Simulation summary

Calculations on bis(ethylcyclopentadienyl)ruthenium adsorbed on a full inhibitor layer of pyridine (bound by pyridine → C5H4N* + ½ H2; 4.5 per nm²) on TiN(100) (clean surface) (1.78 nm² supercell) with optB88-vdW//r²SCAN+rVV10 (remark: not checked against measurements) yield an adsorption energy for molecular (undissociated) adsorption, negative if favourable of -0.85 eV.

Calculations on MoOF4 adsorbed on AlN(0001) fully covered by NH$_2$ and NH$_3$ in a 3:1 ratio, one per top Al site (1.00 nm² supercell) with HSE06-D3(BJ)//r²SCAN+rVV10 (remark: not checked against measurements; includes a surface proton's move; the polar slab has an unscreened field) yield an adsorption energy for molecular (undissociated) adsorption, negative if favourable of -1.15 eV.

Calculations on PH3 adsorbed on amorphous Al2O3 with 7.2 OH per nm² (1.11 nm² cell) with ωB97M-V//r²SCAN+rVV10 (remark: not checked against measurements; includes a surface proton's move; one patch of a glass that a learned potential made; the slab has a lower form) yield an adsorption energy for molecular (undissociated) adsorption, negative if favourable of -0.49 eV.

Calculations on H2 adsorbed on a full inhibitor layer of bis(dimethylamino)dimethylsilane (bound by SiMe2(NMe2)2 + H* → SiC4H12N* + C2H7N; 2.1 per nm²) on amorphous SiO$_2$ film surface with an areal OH density of 4.1/nm² (1.45 nm² supercell) with rev-vdW-DF2//r²SCAN+rVV10 (remark: r2SCAN+rVV10 missed its lab check on layers' densities and losses; one patch of a glass that a learned potential made; the slab has a lower form) yield an adsorption energy for molecular (undissociated) adsorption, negative if favourable of -0.07 eV.